Calculations on 3-hexyne adsorbed on amorphous SiO2 with 2.1 OSiMe3 and 2.1 OH per nm² (0.69 intact molecules per nm²) with rev-vdW-DF2//r²SCAN+rVV10 (remark: not checked against measurements; distant slab atoms move, so it may depend on the cell's size; one small patch, and a learned potential made the glass; the surface is metastable, as it has a lower form; at best metastable, as a reacted form is lower in r2SCAN+rVV10) yield an electronic adsorption energy ΔE_ads, exothermic negative of -0.58 eV.
Calculations on the reaction SiCl* → Cl* + Si* on Si-terminated MnP-type RhSi(011) (axes b < a < c) with harmonic transition-state theory on rev-vdW-DF2 (remark: this method missed its lab check on barriers) yield a log10 of the forward rate constant in s⁻¹ at 200 °C of 8.2, a log10 of the forward rate constant in s⁻¹ at 300 °C of 8.9, a log10 of the forward rate constant in s⁻¹ at 400 °C of 9.4 and a log₁₀(k_−1/s⁻¹), reverse step, per site with θ = 1 for each reacting adsorbate, T = 300 °C of 6.1.
With r²SCAN+rVV10, we obtain for NiCp2 adsorbed on bare Ge(100), with buckled dimers (p(2×2)) (0.78 intact molecules per nm²) (remark: partly dissociated, with a bond stretched by over 18%) an E_def,surf of 0.60 eV, an adsorbate deformation energy of 1.71 eV, an interaction energy of the strained adsorbate and surface in the distortion/interaction analysis of -4.35 eV and a nonlocal dispersion contribution to the adsorption energy of -0.61 eV.
Calculations on non-polar orthorhombic (Pbcn) HfO2 with Zr on 25% of the cation sites, with the dopants filling adjacent cation planes in turn, normal to the polar phase's a axis (stress-free, Hf24Zr8O64 cell) with r²SCAN+rVV10 yield a crystal volume per cation-sublattice site of 36.59 Å^3.
Calculations on a nearest-neighbor Sb_Si–H_i pair in Si (charge 0, atom: Si with 3 Si at 2.34 to 2.35 Å and 1 Sb at 2.56 Å, 2.6 Å from the defect) with PBEsol ΔSCF on r²SCAN geometries (remark: such values missed their lab check; one k-point can split like atoms by about 0.3 eV; the frozen core may make Si's shifts 10 to 20% too large) yield a Si 2p core-level binding energy shift from the defect-free crystal of 0.13 eV.
Calculations on randomly distributed Nb vacancies in NbSi2 (space group P6222, #180) (3.2 defects per 100 lattice sites, i.e. 10% of the Nb sublattice) with r²SCAN on PBEsol geometries yield a density of states at the Fermi level of 0.28 states/(eV atom).
Calculations on a free-standing (112) film of 8 cation layers cut from tetragonal (P42/nmc) ZrO2 (indexed on a 3.6 × 3.6 × 5.2 Å cell, at +3% biaxial strain, bare) with r²SCAN+rVV10 (remark: not checked against measurements) yield an in-plane normal stress of the equally strained bulk along the 5.24 Å lattice vector (positive in tension) of 11.47 GPa, an in-plane stress perpendicular to the 5.24 Å cell edge in the bulk crystal at the same strain (tensile positive) of 1.67 GPa and an absolute off-diagonal in-plane stress σxy of the equally strained bulk crystal (x ∥ 5.24 Å lattice vector) of 0.05 GPa.
Calculations on O_i in AlN (minimum-energy configuration at every charge state) with HSE06 (remark: not checked against measurements) yield a lowest principal elastic dipole moment at charge 0 (positive sign: defect expands the lattice) of 7.2 eV, a P2 (q = 0), elastic dipole tensor eigenvalue with P1 ≤ P2 ≤ P3 (positive for expansion) of 11.9 eV and a largest principal value of the elastic dipole tensor in charge state 0 (positive for lattice expansion) of 16.8 eV.
Calculations on the gas-phase dissociation WF4 → WF3 + F with PBE0-D3(BJ)//ωB97X-D3(BJ) (remark: not checked against measurements; a ground state's spin is unsure) yield a bond strength (BDE, 0 K) of 5.20 eV.
With LDA, we obtain for Ge-doped wurtzite Zn0.67Mg0.33O with Ge on 2.08% of cation sites and charge-compensating vacancies on 2.08% of cation sites (zero stress, one Zn30Mg16GeO48 special quasirandom structure (SQS), single-domain) (remark: not checked against measurements) a piezoelectric stress constant e33 of 1.42 C/m2, a piezoelectric stress constant e31 of -0.61 C/m2, a piezoelectric stress constant e15 of -0.47 C/m2 and an effective piezoelectric stress coefficient e31,f of a clamped film of -1.43 C/m2.
With HSE06 on r²SCAN geometries, we obtain for an In atom (bonded to 5 O; 2.36 Å from the defect) at interstitial H (charge -1; as a hydroxyl; nearest metals Zn at 2.2 Å, In at 2.4 Å, Zn at 2.5 Å, In at 2.6 Å and Zn at 2.6 Å) in a-InZnO (In:Zn = 1:3) (remark: such values missed their lab check, which had only other elements; a learned potential made the glass; it may ionize in a larger cell; metals trap two of the electrons, and in HSE06 such forms are almost never as stable as charge +1; includes a lasting rearrangement of the glass) a ¹¹⁵In NMR quadrupolar coupling parameter C_Q of 229 MHz.
With ωB97X-D3(BJ), we obtain for gaseous BiF⁺ (doublet, cation of: bismuth monofluoride) a zero-point energy of 0.041 eV and an ωe of 668 cm-1.